{"compound": "gaseous Sn(OH)(dmap)", "system": "name: (1-dimethylamino-2-propoxo)(hydroxo)tin", "method": "G0W0@ωB97X-D3(BJ)//ωB97X-D3(BJ)", "binding energy of occupied level 1 (counted from the highest, with levels of like energy grouped) [eV]": 8.4}
{"compound": "bare (0001)-oriented α-Al2O3 surface", "system": "etch step Br2(g) → Br (on 1 Al) + Br (on 1 O), with the surface's O-Al formed (Br2 breaking its Br-Br bond), periodic slab with a lateral area of 1.37 nm²", "method": "r2SCAN+rVV10", "highest occupied level of the slab (before the step, relative to vacuum) [eV]": -6.70, "lowest unoccupied level of the slab (before the step, relative to vacuum) [eV]": -1.34, "change in the cell's outward dipole (with the products adsorbed, from the surface before the step) [e Å]": -0.68}
{"compound": "Ag_i in amorphous Si3N4", "system": "charge +2, Fermi level at the gap centre, ⟨lowest-energy site⟩ averaged over the simulation cells", "method": "DD-PBE0 on r2SCAN geometries", "remark": "not checked against measurements; a learned potential made the glass; charge or spin leaves the guest in some cells; the guest binds to a flaw of the glass in some cells", "solution energy (against a free Ag atom) [eV]": 1.10}
{"compound": "Si(100)-(2×1) with the dangling bond of every dimer atom saturated by one H", "system": "C atom (in C7H7O; bonded to H and 2 C; one of 5 alike) of reacted benzaldehyde (turned into C7H7O (with H from the slab, on Si)), adsorbate coverage of 0.85 per nm²", "method": "r2SCAN ΔSCF on r2SCAN+rVV10 geometries", "remark": "not checked against measurements; other products may be lower", "core-level C 1s binding-energy shift (relative to C bonded to H and 2 C in gaseous benzaldehyde, a mean over 5 such atoms) [eV]": -1.64, "initial-state part of the C 1s shift (relative to C bonded to H and 2 C in gaseous benzaldehyde, a mean over 5 such atoms) [eV]": -0.32, "final-state (screening) part of the C 1s shift (relative to C bonded to H and 2 C in gaseous benzaldehyde, a mean over 5 such atoms) [eV]": -1.32}
{"compound": "self-trapped holes (a peroxide at charge +2) in amorphous Ga-Zn oxide (Ga:Zn = 1:5)", "system": "within a few Å of an O atom contributing to the VBM, initially fourfold coordinated by Ga (1.89 Å) and Zn (2.02, 2.08, 2.16 Å)", "method": "DFT (r2SCAN)", "remark": "a learned potential made the glass; not checked against measurements, and a related check on crystals missed; a single hole may be bound too weakly; one site in one model; includes a lasting rearrangement of the glass; a lower form of another sort isn't counted; the holes would rather be in the valence band", "effective correlation energy U [eV]": -1.41}
{"compound": "hafnium oxide", "space_group": "#137", "system": "Y incorporated on the Hf sublattice (Y_Hf)", "method": "r2SCAN with HSE06 band edges", "remark": "this method missed its lab check", "highest stable charge [e]": 1, "lowest stable charge [e]": -1}
{"compound": "unsupported (001) nanosheet comprising 6 cationic layers of orthorhombic Pca21-ZrO2", "system": "polar along c, 1×2 in-plane supercell, 2 ion pairs adsorbed (OH⁻ on the positive side, H⁺ on the negative side), 1 substitutional barium on zirconium sites and 1 oxygen vacancy per 53 Å² supercell, dopants in the cation plane nearest the negative polar surface", "method": "PBEsol on r2SCAN+rVV10 geometries", "remark": "not checked against measurements; includes a lasting rearrangement of the host; sensitive to the arrangement of H", "change on doping in the vacuum-level step (polarization's positive face minus polarization's negative face) [eV]": -0.55}
{"compound": "the reaction SiH2I2* → SiHI2* + H* on Si-terminated TaSi2(10-12) precovered with 6.5 I per nm²", "system": "1.53 nm² cell", "method": "harmonic transition-state theory on optB88-vdW//rev-vdW-DF2", "remark": "the same calculation in rev-vdW-DF2 missed its lab check on clean surfaces' barriers; the barrier may be far too high, as the path may not begin at the reactant's lowest pose; the surface itself rearranges; the search may have missed a lower arrangement of the layer; a lower path, on which other bonds change too, may exist; any barrier to entering the layer is left out", "log10 of the reaction probability per collision from the gas (300 °C, if the layer doesn't block it)": -19.4}
{"compound": "a 5-layer stack of InSe in AbbA BccB AbbA BccB CaaC stacking", "system": "sites lettered from the bottom, anions in capitals", "method": "rev-vdW-DF2", "remark": "not checked against measurements; sensitive to the choice of valence shells", "interlayer binding energy (per interface) [meV/Å²]": 15.86}
{"compound": "Bi adatom on Mo(211)", "method": "transition-state theory on PBEsol with r2SCAN+rVV10's prefactor", "remark": "the same calculation in r2SCAN+rVV10 missed its lab check on barriers", "rate per path of hopping in the easiest direction (25 °C) [s⁻¹]": 130000, "rate per path of hopping in the easiest direction (100 °C) [s⁻¹]": 3.2e+06, "rate per path of hopping in the easiest direction (250 °C) [s⁻¹]": 1.3e+08, "rate per path of hopping in the easiest direction (400 °C) [s⁻¹]": 9.9e+08}
{"compound": "zinc-blende aluminum arsenide", "system": "O–Si defect pair (O_As–Si_Al), charge 0, atom: O with 3 Al at 1.89 Å, part of the defect", "method": "r2SCAN ΔSCF", "remark": "such values missed their lab check; one k-point can split like atoms by about 0.3 eV", "core-level O 1s binding-energy shift (relative to O on As's site at charge +1) [eV]": -0.69, "initial-state part of the O 1s shift (relative to O on As's site at charge +1) [eV]": -0.73, "final-state (screening) part of the O 1s shift (relative to O on As's site at charge +1) [eV]": 0.04}
{"compound": "sinoite (disilicon dinitride oxide)", "system": "O on the N site (O_N), spin state with total moment 1 μB for defect charge -2 and 0 μB for defect charge -3", "method": "DD-r2SCAN", "remark": "one charge is never the lowest (negative U); one vibration describes it poorly; such barriers missed their lab check, and real ones can be far lower", "classical capture barrier from the configuration-coordinate curves (electron capture at charge -2) [eV]": 0.07, "Marcus capture barrier (electron capture at charge -2) [eV]": 0.06}
{"compound": "gaseous TiF4(py)", "system": "name: tetrafluoro(pyridine)titanium", "method": "binary-encounter-Bethe (BEB) theory on G0W0 levels//ωB97X-D3(BJ)", "remark": "not checked against measurements", "total electron-impact ionization cross section at 12 eV [Å²]": 0.228, "total electron-impact ionization cross section at 15 eV [Å²]": 1.22, "total electron-impact ionization cross section at 20 eV [Å²]": 4.92, "total electron-impact ionization cross section at 30 eV [Å²]": 11.2, "total electron-impact ionization cross section at 50 eV [Å²]": 17.4, "total electron-impact ionization cross section at 70 eV [Å²]": 19.6}
{"compound": "bare Ir(111) surface", "system": "reacted SiH2(NMe2)2 (split into C4H12N2Si (on Ir) and 2 × H (on Ir)), adsorbate coverage of 0.98 per nm²", "method": "r2SCAN on r2SCAN+rVV10 geometries", "remark": "other products may be lower", "work function with the adsorbate [eV]": 4.10}
{"compound": "single Fe atom on freestanding 1T-HfS2 monolayer with two S vacancies at nearest sites on opposite faces", "system": "at the top of the penetration barrier", "method": "r2SCAN+rVV10", "deformation energy of the sheet [eV]": 0.32}
{"compound": "amorphous GeSe", "system": "reaction Ge-Se + H2 → Ge-H + H-Se of one molecule with one Ge-Se bond, at one 2.48 Å bond picked for a low transition state, with the attacked Ge bonded to 2 Se and 2 Ge, and the leaving Se to 2 Ge at an angle of 86° to the bond, at the transition state", "method": "r2SCAN+rVV10", "remark": "a learned potential made the glass", "Bader charge of the attacked Ge [e]": 0.41, "Bader charge of the leaving Se [e]": -0.56, "Bader charge of the molecule's attacking H [e]": -0.18, "Bader charge of the transferred H [e]": 0.12}
{"compound": "GeO2 model cluster Ge(OGeH3)2(OH)-OGeH3 at the third transition state of its germanium–oxygen bond cleavage by HF in aqueous medium", "system": "3 further explicit waters, etchant at 1 mol/L, associative path; at this point: Ge-O breaks", "method": "B3LYP-D4/C-PCM", "Ge-O distance (bond to the leaving group) [Å]": 2.755, "magnitude of the imaginary frequency [cm-1]": 60}
{"compound": "Ge(111) surface with each topmost Ge atom bonded to one H atom", "system": "etch step (*Ge)3GeCl + HCl(g) → (*Ge)2GeCl2 + *GeH (HCl breaking the Ge-Ge back bond), periodic slab with a lateral area of 1.25 nm²", "method": "r2SCAN+rVV10", "change in the cell's outward dipole (at the transition state, from the surface before the step) [e Å]": -0.36, "Hirshfeld charge of the reacting Cl atom (at the transition state) [e]": -0.28, "Hirshfeld charge of the reacting H atom (at the transition state) [e]": -0.04, "change in the cell's outward dipole (with the products adsorbed, from the surface before the step) [e Å]": -0.12}
{"compound": "(101) surface of α-cristobalite SiO2 with 4.9 Q³ silanols/nm²", "system": "band of the symmetric Si-C stretch of CH3 bonded to Si (mixed with the symmetric Si-O stretch of O bonded to two Si; one mode per cell) at the reacting site before the step O-SiMe3* + GaMe3 → O-GaMe2* + SiMe4 (earlier: SiMe3(NMe2) binds at O-H and loses NMe2 as HNMe2), lateral cell size 1.6 nm²", "method": "DFT-PBEsol", "remark": "such values missed their lab check in r2SCAN+rVV10; less sure, as it couples to atoms that were held", "harmonic wavenumber [cm-1]": 586}
{"compound": "rutile tin dioxide", "system": "Ni interstitial (Ni_i), defect conc. 1E20/cm3, q = +2, 2 unpaired e⁻, excl. free-carrier scattering", "method": "PBEsol (partly with r2SCAN force constants) + T-matrix and Boltzmann transport", "remark": "the same calculation in r2SCAN missed its lab check on dopants that give free carriers; the defect's scattering is probably a little low; leaves out scattering by the defect's spin or reorientation", "lattice thermal conductivity at 300 K (perpendicular to c) [W/(m K)]": 23.7, "lattice thermal conductivity at 300 K (along c) [W/(m K)]": 35.5}
{"compound": "amorphous Ga2O3", "system": "Ga atom (neighbours O at 1.77, 1.87, 1.88 and 1.89 Å; nearest metal Ga at 2.79 Å; 7.16 Å from the defect) at an O vacancy holding one H (charge 0; as H on metal; the missing O was bonded to 3 Ga; nearest metals Ga at 2.0 Å, Ga at 2.1 Å, Ga at 2.1 Å, Ga at 3.0 Å and Ga at 3.2 Å)", "method": "HSE06 on r2SCAN geometries", "remark": "a learned potential made the glass; this form is never the stable one in HSE06", "net s spin on the atom (in its PAW sphere) [electrons]": 0.002, "net p spin on the atom (in its PAW sphere) [electrons]": 0.002, "net d spin on the atom (in its PAW sphere) [electrons]": 0.000}
{"compound": "C-on-Si substitution near the SiO2/4H-SiC interface in polar-face model 3", "system": "Si-face (0001) 4H-SiC/a-SiO2 interface 1, site 5.1 Å into the SiO2, bonded to 4 O", "method": "hybrid DFT (HSE06)", "remark": "one site in one model; one charge is only metastable; includes a wider rearrangement of the stack; its depth differs with its charge; this method missed its lab check", "transition level above valence band of 4H-SiC (-1/-2) [eV]": 3.84, "transition level below conduction band of 4H-SiC (-1/-2) [eV]": -0.70, "transition level above valence band of amorphous SiO2 (-1/-2) [eV]": 6.50, "transition level below conduction band of amorphous SiO2 (-1/-2) [eV]": 0.97}
{"compound": "bare Re(0001) surface", "system": "Si atom (in C3H9Si; bonded to 3 C, and to 3 Re of the surface) of the adsorbed product of the step SiMe3(NMe2) → SiMe3* + NMe2*, adsorbate coverage of 0.95 per nm²", "method": "PBEsol ΔSCF on r2SCAN+rVV10 geometries", "remark": "its lab check passed, but had no case like this; the product may have lower forms", "core-level Si 2p3/2 binding energy (from the Fermi level, calibrated to one measured line) [eV]": 99.88}
{"compound": "a-InGaZnO4 with 6.9 surface OH sites per nm²", "system": "band of the symmetric C-H stretch of CH3 bonded to Si (the lower in wavenumber of 2 such; one mode per cell) at the reacting site after the step O-H* + O-SiMe2(NMe2)* → (O)2SiMe2* + HNMe2 (earlier: SiMe2(NMe2)2 binds at O-H and loses NMe2 as HNMe2), lateral cell size 1.2 nm²", "method": "DFT-PBEsol", "remark": "such values missed their lab check in r2SCAN+rVV10; one small patch, and a learned potential made the glass; the product may have lower forms", "harmonic wavenumber [cm-1]": 2918}